* La2O2Se (P-3m1): r2SCAN hole conductivity effective mass (directional harmonic mean) 1.002 m_0
* 4H-SiC: PBE hole conductivity effective mass (directional harmonic mean) 0.622 m_0; vs expt.: hole mass 1 m_e (4H, 300 K)
* GaAlN2 (P3m1), +2% uniaxial strain along [0001], other dimensions held: PBEsol hole conductivity effective mass (directional harmonic mean) 0.584 m_0, elastic strain energy 4.947 meV atom⁻¹, uniaxial stress (tension positive) 7.395 GPa
* Cs2LiLuCl6 (R-3m): LDA hole conductivity effective mass (directional harmonic mean) 1.713 m_0